Simulation summary

## BaBi₈O (barium bismuth oxide) (P3̄m1, No. 164)
DFT (r2SCAN) results
shear modulus: 13 GPa
Young's modulus: 33 GPa

## AlNbO4 (I41md)
r2SCANh results
theoretical band gap: 3.50 eV

## Si4B30As4P (P-1)
r2SCAN+rVV10 results
volume: 10.4 Å³/atom

## MnCN₂ (R3̄m, No. 166), temperature: 300
Boltzmann equation in PET-OMat, on a structure that the potential relaxed and DFT didn't results
remark: without scattering by spins
lattice thermal conductivity along b at 300 K by the Boltzmann equation in a learned potential: 7.76 W/(m K)
lattice thermal conductivity along c at 300 K by the Boltzmann equation in a learned potential: 8.37 W/(m K)

## NF₃·HF (Cm, No. 8), spin-paired calculation
r2SCAN+rVV10 results
density: 2.06 g/cm³
cohesive energy: 2.67 eV/atom

## Re₄PS₈Br₂ (P1̄, No. 2)
hybrid DFT (HSE06) results
theoretical least direct gap: 1.92 eV

## orthorhombic PdS2 (Pbca)
hybrid DFT (HSE06) results
theoretical least direct gap: 1.66 eV

## PtSi2P2 (C2/c)
DFT (r2SCAN) results
volume: 17.2 Å³/atom

## Al₂Ti₅C₃ MAX phase
DFT (r2SCAN) results
phonon-limited resistivity at 300 K: 15.6 μΩ cm

## Ba₃SiO₅ (I4/mcm, No. 140)
first-order quasi-harmonic phonons in HSE06 (with r2SCAN's k-mesh correction) results
share of the positive part of the expansion at 300 K that modes with a negative Grüneisen parameter cancel, by HSE06: 0.00 %

## Be₄P₂S (I4̄m2, No. 119)
r2SCAN+rVV10 results
bulk modulus: 98 GPa

## CdHgMgK₂Te₄ (I222, No. 23)
r2SCAN+rVV10 results
energy of formation: -0.82 eV/atom

## HfTaWSb (hafnium tantalum tungsten antimonide) (Cmcm, No. 63)
r2SCAN+rVV10 results
shear modulus: 65 GPa
Young's modulus: 175 GPa

## La2NiO4 (Immm)
r2SCAN+U results
energy of formation: -2.96 eV/atom

## Al₂Ga₁₀ZnAs₂Se₁₃ (Cm, No. 8)
r2SCAN+rVV10 results
bulk modulus: 39 GPa

## CuBe₂AlO₄ (copper beryllium aluminum oxide) (P3̄m1, No. 164)
r2SCAN+U results
static permittivity: 8.2

## Na2Zn4W4SiO16F6 (C2/m)
r2SCANh results
electronic permittivity: 3.50
lowest optical vibration at Γ: -50 cm⁻¹
highest vibration at Γ, with the longitudinal shift: 936 cm⁻¹

## K6Mg3As4S14 (I213)
hybrid DFT (HSE06) results
theoretical band gap: 2.99 eV

## Cs3LuHf2Ge3TeO16 (Cm)
r2SCANh results
energy of formation: -2.46 eV/atom

## In₂WO₄ (indium tungsten oxide) (P3̄m1, No. 164)
hybrid DFT (HSE06) results
theoretical least direct gap: 3.56 eV
theoretical band gap with spin-orbit coupling: 3.08 eV
density: 5.56 g/cm³
energy above competing phases: 133 meV/atom

## CdZn₂P₂ (cadmium zinc phosphide) (P3̄m1, No. 164)
DFT (r2SCAN) results
density: 5.58 g/cm³
energy above competing phases: 40 meV/atom
cohesive energy: 2.35 eV/atom

## Cr₂TiO₅ (chromium titanium oxide) (C2/c, No. 15)
DFT (r2SCAN) results
bulk modulus: 205 GPa

## TlHg3Cd3GeSb3Se12 (R3)
r2SCAN+rVV10 results
theoretical band gap: 1.94 eV

## MgZn₂BeO₄ (magnesium zinc beryllium oxide) (I4̄2m, No. 121)
DFT (r2SCAN) results
shear modulus: 62 GPa
Young's modulus: 164 GPa

## YMg5Al9C10 (P1)
r2SCANh results
electronic permittivity: 7.63
lowest optical vibration at Γ: 151 cm⁻¹
highest vibration at Γ, with the longitudinal shift: 825 cm⁻¹

## Lu₂W₃O₁₂ (lutetium tungsten oxide) (R3̄c, No. 167)
hybrid DFT (HSE06) results
theoretical band gap: 6.22 eV

## ThSn6Ru4Te6 (R-3)
DFT-PBEsol results
bulk modulus: 91 GPa

## Mn₂TiSi (manganese titanium silicide) (Fm3̄m, No. 225)
PBEsol, at 300 K with vibrations results
volume at 300 K with vibrations by PBEsol: 11.76 Å³ per atom

## MgSnF₆ (magnesium tin fluoride) (R3̄, No. 148)
DFT (r2SCAN) results
density: 3.98 g/cm³
energy above competing phases: -94 meV/atom
cohesive energy: 4.45 eV/atom

## Zr₈Hf₇GeO₃₂ (P4̄2m, No. 111), spin-paired calculation
hybrid DFT (HSE06) results
volume: 11.0 Å³/atom

## Al3CrZr24N32 (P-3m1)
DFT (r2SCAN) results
density: 6.29 g/cm³
energy above competing phases: 144 meV/atom
cohesive energy: 6.74 eV/atom
states at Fermi level: 0.20 per eV per atom

## YTa₃S₆ (yttrium tantalum sulfide) (P6₃22, No. 182), temperature: 900, bands: hse06, carriers: holes, doping: 19
strained cells' stresses (r2SCAN+rVV10) results
longitudinal modulus, as AMSET was given it: 182 GPa